Calculated properties

formula	symmetry	case	method	remark	result
zinc-blende indium phosphide	-	V$_\text{In}$-mediated Fe$_\text{In}$ diffusion, path: the lowest for long-range travel, charge -3	hybrid DFT (HSE06)	-	migration energy barrier 1.62 eV
elementary step Si$_{3}$H$_{8}$(ad) → SiH$_{3}$SiH$_{2}$(ad) + SiH$_{3}$(ad) on HfSi(210) terminated by Si atoms (axis order b < c < a)	-	-	optB88-vdW//rev-vdW-DF2	the same calculation in rev-vdW-DF2 missed its lab check; an adsorbate has partly split	activation energy from the adsorbed reactant 0.10 eV
bare Pt(111)	-	ordered monolayer of the phosphonic acid C6H7O3P (R-PO(OH)2 → RPO3* + H2, R = phenyl), 4.28 molecules per nm², 2 per cell	optB88-vdW on rev-vdW-DF2 geometries	not checked against measurements; noisy by about 0.05 eV	surface work function prior to functionalisation 5.99 eV
gallium interstitial near the heterointerface of an amorphous Al$_{2}$O$_{3}$ film on amorphous InGa$_{3}$Zn$_{2}$O$_{8}$	-	1.8 Å into the amorphous InGa3Zn2O8 from interface 1, bonded to 4 O at charge +3, bonded to 3 O + 1 Zn at charge +1, Fermi level at the VBM of amorphous InGa3Zn2O8, against α-Ga	hybrid DFT (HSE06)	one site in one model; includes a wider rearrangement of the stack; not converged with the cell's size; an unsure charge correction; its depth differs with its charge; a hybrid's energy for a metal is a doubtful reference; not checked against measurements	E^f (q = +3) -8.25 eV
ZrSiO4	I41/amd	Al on Si's site next to F on O's site, charge 0, atom: F with 1 Al at 1.76 Å and 2 Zr at 2.21 to 2.44 Å, part of the defect	HSE06 ΔSCF on r²SCAN geometries	such values missed their lab check, which had only other elements	F 1s XPS chemical shift vs. F on the O site (q = +1) -1.15 eV
bixbyite indium oxide	Ia-3, no. 206	complex formed by Ti substituting for In and the O self-interstitial, charge +2, spin 1/2, on the In site with 6 O at a mean 2.19 Å, about C1 symmetry, nucleus: Ti with 7 O at 1.91 to 2.13 Å, part of the defect, 2.13 Å from the atom with the most spin	hybrid DFT (HSE06)	-	Voronoi atomic spin population ρ -0.017 electrons; integrated s spin density inside the atomic PAW sphere -0.001 electrons; PAW-sphere p spin population of the atom -0.002 electrons; d-orbital spin population in the atom's PAW sphere -0.017 electrons
the aqueous cleavage of the Al-F bond of AlF2(H2O)3-F by HF	-	3 further explicit waters, etchant at 1 mol/L, a path on which the metal first binds the new group	ωB97M-V/SMD//B3LYP-D4	this method missed its lab check	electronic energy of the product complex relative to the isolated reactants -63.2 kJ/mol
ordered Hf$_{0.5}$Zr$_{0.5}$O$_{2}$	Pc, no. 7	complex formed by La substituting for Zr and an O monovacancy, polar orthorhombic phase, Hf and Zr in alternate (001) planes, charge 0, spin 1/2, on the O site with 1 Hf and 2 Zr at a mean 2.11 Å, about C1 symmetry, nucleus: Hf with 6 O at 2.04 to 2.20 Å, with the most spin	PBEsol on HSE06 geometries	-	Voronoi atomic spin population ρ 0.239 electrons
alpha-Al2O3	R-3c	La on Al's site next to a vacancy of O, charge -1, spin 1/2, about C1 symmetry, nucleus: O with 3 Al at 1.79 to 1.90 Å and 1 La at 2.45 Å, 2.45 Å from the atom with the most spin	hybrid DFT (HSE06)	-	¹⁷O A$_{iso}$ -32.6 MHz; ¹⁷O anisotropic HFCC A$_{aniso}$ (A∥ = A$_{iso}$ + 2A_aniso) -5.31 MHz; e²qQ/h for ¹⁷O 2.83 MHz; η$_{Q}$ 0.44; Voronoi atomic spin population ρ 0.049 electrons; integrated s spin density inside the atomic PAW sphere 0.003 electrons
interstitial H in amorphous In-Ta oxide (In:Ta = 5:1)	-	mean over sites	DD-PBE0	a learned potential made the glass; leaves out levels buried in the valence band, so may be too shallow	occupied KS level of H measured from the conduction-band minimum, q = -1 -2.92 eV
interstitial hydrogen close to the interface of a HfO$_{2}$/SiO$_{2}$ bilayer on (001)-oriented Si$_{0.75}$Ge$_{0.25}$ biaxially strained to the Si lattice constant	-	1.3 Å into amorphous SiO$_{2}$ from interface 1, the upper Si$_{0.75}$Ge$_{0.25}$(001) face against SiO$_{2}$, bonded to 1 Si at charge +1 and to 1 Si at charge -1	DFT (r2SCAN)	one site in one model; shallow levels aren't counted	q (E$_{VBM}$ ≤ E$_{F}$ ≤ E$_{CBM}$, Si$_{0.75}$Ge$_{0.25}$) -1 e
glassy InGaZnO$_{4}$	-	reaction In-O + NH3 → In-NH2 + H-O of one molecule with one In-O bond, at one 2.27 Å bond picked for a low product, with the attacked In bonded to 5 O, and the leaving O to 1 Ga, 2 Zn and 1 In at angles of 90°, 95° and 118° to the bond	r²SCAN on r²SCAN+rVV10 geometries	barely checked against measurements; a learned potential made the glass; other bonds change too; probably about 0.2 eV too low, to judge by coupled cluster on molecules; the search is unsure in glasses with a metal; the attacked bond doesn't fully break; includes a lasting rearrangement of the glass	TS energy (relative to the isolated molecule and bare glass) 2.01 eV
Pt interstitial in a-Si$_{2}$N$_{2}$O	-	total charge 0, sample mean over the set of cells	r²SCAN+rVV10 on r²SCAN geometries	not checked against measurements; a learned potential made the glass; the guest binds to a flaw of the glass in some cells	E$_{m}$ (10 Å, from lowest-energy site) 3.15 eV
monoclinic HfO2	P21/c	Si on Hf's site next to interstitial Cu, charge +2, spin 1/2, about C1 symmetry, nucleus: O with 1 Cu at 1.95 Å and 3 Hf at 2.13 to 2.27 Å, 1.95 Å from the atom with the most spin	PBEsol on HSE06 geometries	-	¹⁷O A$_{iso}$ -31.0 MHz; ¹⁷O anisotropic HFCC A$_{aniso}$ (A∥ = A$_{iso}$ + 2A_aniso) -17.0 MHz; e²qQ/h for ¹⁷O -3.66 MHz; Voronoi atomic spin population ρ 0.102 electrons
glassy Hf$_{2}$Si$_{2}$O$_{5}$N$_{2}$	-	reaction Si-O + NH3 → Si-NH2 + H-O of one molecule with one Si-O bond, at one 1.61 Å bond picked for a low transition state, with the attacked Si bonded to 3 O and 1 N, and the leaving O to 1 Si and 1 Hf at an angle of 166° to the bond, in the product	r²SCAN+rVV10	a learned potential made the glass; other bonds change too; the attacked bond doesn't fully break	distance of the departing oxygen atom from the attacked silicon atom 1.72 Å; separation between the Si under attack and the incoming molecule's N 1.95 Å; r(N_mol···H_transferred) 3.26 Å; r(leaving O···transferred H) 0.98 Å
α-quartz silica	-	complex formed by P substituting for Si and a Si monovacancy, total spin moment of 1 μB in the -2 charge state and 0 μB in the -3 charge state, with a metastable structure in the -3 charge state	hybrid DFT (HSE06)	one charge is never the lowest (negative U); an unsure charge correction; one vibration describes it poorly; such values missed their lab check	S (q = -2, from the q = -3 geometry) 47; effective phonon energy at charge -2, -2/-3 configuration coordinate 23 meV; S (q = -3, from the q = -2 geometry) 85; effective phonon energy at charge -3, -2/-3 configuration coordinate 22 meV; emission linewidth at 0 K for hole capture by the -3 charge state 0.51 eV
interstitial H in amorphous In-Al-Zn oxide (In:Al:Zn = 3:1:2)	-	154-atom sample no. 1	hybrid DFT (HSE06)	a learned potential made the glass; not checked against measurements; the RPA puts such levels lower in energy	charge transition level ε(+1/-1) below the CBM using the lowest-energy site of each charge state (-1 state restricted to the hydride) -0.88 eV; (+1/-1) charge transition level below the conduction band minimum, between the most stable site of each charge state -0.53 eV
zinc-blende Si$_{0.5}$Ge$_{0.5}$	-	complex formed by P substituting for Si and a Si monovacancy, ordered alloy, total magnetic moment 2 μB for q = -1 and 1 μB for q = -2	HISS + one-dimensional multiphonon theory with HSE06 coupling	the same atoms are lower as another defect; the spin is unsure; from an extrapolated curve; such values missed their lab check badly, and real capture can be far faster	σ$_{n}$(T = 300 K) for direct multiphonon capture of an electron at a defect of charge -1 3.8e-16 cm²
amorphous In-Ga-Zn oxide (In:Ga:Zn = 3:1:1)	-	In atom (bonded to 5 O at 2.08 to 2.30 Å), defect-free, quenched sample 5	LAK on r²SCAN geometries	such values missed their lab check, which had only other elements; a learned potential made the glass	C_Q(¹¹⁵In) -152 MHz
MgF$_{2}$ bulk	P42/mnm	etch reaction MgF2(s) + 2 Htfac(g) → Mg(tfac)2(g) + 2 HF(g) (tfac = trifluoroacetylacetonate)	r²SCAN+rVV10	-	overall reaction energy per removed atom 2.68 eV
O vacancy defect near the interface of an amorphous SiO$_{2}$ film with a β-Ga$_{2}$O$_{3}$(-201) substrate	-	1.0 Å into the β-Ga2O3 from interface 1, at a site bonded to 3 Ga + 1 Si, Fermi level at the VBM of β-Ga2O3, against O2 molecules	hybrid DFT (HSE06)	one site in one model; not checked against measurements	E^f (q = +1) 2.56 eV; E^f (q = 0) 5.98 eV
TiAl thermal ALD (TiBr$_{4}$ → Al(CH$_{3}$)$_{3}$) on Al-terminated gamma-TiAl(110)	-	doses: 10 Pa for 2 s then 100 Pa for 10 s, with 5 s purges	a mean-field microkinetic model on r²SCAN+rVV10//rev-vdW-DF2 (worse than guessing on published processes)	this model missed its lab check; saturation is unsure, as dense layers rebuild the surface; the slab's lower magnetic state isn't used; no growth of TiAl, with solid C favoured; that may be false, as this functional puts deposition too far uphill; the co-reactant alone keeps depositing its own metal; not yet steady	net per-cycle Al growth at 400 °C 0.47 atoms/nm²
gas-phase ligand exchange Pt(CH3)3Cp + AlCl3 → Pt(CH3)2CpCl + Al(CH3)Cl2	-	-	ωB97M-V//ωB97X-D3(BJ)	-	Eckart transmission coefficient for the highest-energy transition state at 100 °C 1; Eckart transmission coefficient for the highest-energy transition state at 200 °C 1; Eckart transmission coefficient for the highest-energy transition state at 300 °C 1; Eckart transmission coefficient for the highest-energy transition state at 400 °C 1
N diffusion along the Σ5 (001) twist grain boundary in fcc Rh	-	-	RPBE	the same calculation in r2SCAN missed its lab check	E$_{seg}$ relative to the most stable bulk Rh site (negative = bound) -0.93 eV
As DB (backed by 2 Ga) near the Al$_{2}$O$_{3}$/GaAs(001) interface (As-terminated GaAs)	-	0.7 Å into the GaAs from interface 1, the upper As-terminated (001) face of GaAs against Al2O3, total charge 0, reaction: among the atoms of As-H + HF, a step that breaks As-H and F-H and forms As-As and H-H	DFT (r2SCAN)	one path at one site in one model; a more direct path may be much lower; the start was held apart, and is no minimum; a doubtful saddle; no saddle lies above both ends; only H's modes are counted; not checked against measurements	ZPE correction to the forward barrier (H) 0.000 eV; zero-point correction to the forward migration or reaction barrier for ²H 0.000 eV; ZPE correction to the reverse activation energy (H) 0.023 eV; ZPVE correction to the reverse reaction barrier with D 0.016 eV; reaction-energy shift from zero-point motion for ¹H -0.023 eV; ΔZPE of reaction for D -0.016 eV
bare GaAs(111)A(2×2) slab	-	reaction Ga(CH3)3(g) → Ga(CH3)2* + CH3* (dissociative adsorption; Ga(CH3)2 goes to the As atom and CH3 to the Ga atom) at two bonded surface atoms (bare Ga and bare As), surface supercell of 1.66 nm²	r²SCAN+rVV10	-	transition-state Bader charge of the reacting As atom -0.78 e; transition-state Bader charge of the reacting C atom -0.50 e
Si2CN4	Aea2	K on C's site	hybrid DFT (HSE06)	this charge state isn't settled	K–N nearest-neighbour bond length for charge -1 2.50 Å; distance of the K atom from the lattice site, charge -1 2.41 Å; K–N nearest-neighbour bond length for charge -2 2.56 Å; distance of the K atom from the lattice site, charge -2 1.55 Å
Ag-doped Σ7 (321)[-111] symmetric tilt grain boundary in fcc Ir	-	1 solute atom per 0.83 nm²	DFT (r2SCAN)	this method missed its lab check	E$_{seg}$,min (from a bulk Ir substitutional site, negative if bound) -0.41 eV
amorphous InZnO_x (In/Zn = 1/5)	-	O atom (neighbours Zn at 1.94 Å (which has 4 O), Zn at 1.95 Å (4 O), Zn at 2.02 Å (4 O), In at 2.23 Å (6 O); 3.99 Å from the defect) at an O vacancy (charge 0; the missing O was bonded to 2 In and 2 Zn; nearest metals In at 1.2 Å, Zn at 2.0 Å, In at 2.5 Å, Zn at 2.7 Å and Zn at 3.6 Å), broadened by 1 eV, energy scale aligned to the experimental peak of ZnO	r²SCAN with a full core hole	not checked against measurements; a learned potential made the glass	absolute height of the 1st of 3 peaks in the oxygen K-edge absorption spectrum 0.96 Mb; peak absorption cross section at the oxygen K edge (2nd peak out of 3) 1.02 Mb; σ$_{peak}$ (O K-edge XAS, peak 3 of 3) 0.40 Mb
inward oxygen diffusion at NbSi$_{2}$(10-12) (Si-terminated)	-	O_ads → O_sub for the weakest-bound of 10 adatoms per cell (9.8 atoms nm⁻²), minimum-energy sites, subsurface site taken within the first 2.15 Å, coadsorbates staying on the surface	r²SCAN+rVV10 on rescaled rev-vdW-DF2 geometries	not checked against measurements; the layer reconstructs the surface, and other reconstructions may be lower; metastable, as a structure with one of the layer's atoms under the surface lies lower; the saddle leads to a state with another adatom moved	overall barrier height excluding zero-point energy 2.30 eV
hydroxylated (0001) slab of hexagonal La$_{2}$O$_{3}$ bearing 10.0 OH per square nanometer of surface	-	reaction OH* + MeOH → OMe* + H2O (surface group's replacement), surface supercell of 1.20 nm²	r²SCAN+rVV10	not checked against measurements; a higher saddle may lie on the way; the barrier may be largely the molecule's release from another site; the saddle covers only part of the step	activation energy from the adsorbed state 0.65 eV; apparent activation energy (TS relative to the separated reactants) -0.43 eV; backward barrier from the adsorbed products 0.10 eV; effective energy barrier including the desorption step (largest climb from any state to any later state) 0.99 eV
amorphous InGaZnO_x (In/Ga/Zn molar ratio 2/1/3)	-	O atom (bonded to 1 In, 1 Ga and 2 Zn; 2.46 Å from the defect) at an O vacancy with one H 2.6 Å away (charge -1; as H on metal; the missing O was bonded to 3 In and 1 Zn; the metals nearest to the vacant site are In at 1.8 Å, Zn at 2.3 Å, In at 2.3 Å, In at 2.6 Å and Zn at 2.8 Å)	DFT (r2SCAN)	not checked against measurements; a learned potential made the glass; it may ionize in a larger cell; metals trap two of the electrons, and in HSE06 such forms are almost never as stable as charge +1; without the cell's charged background, about 0.2 eV higher per unit of positive charge; with the core hole its sign may differ	initial-state oxygen 1s core-electron binding energy minus its mean value in the film without defects 0.36 eV; O 1s BE shift (initial state only, same atom, defective minus pristine) -0.28 eV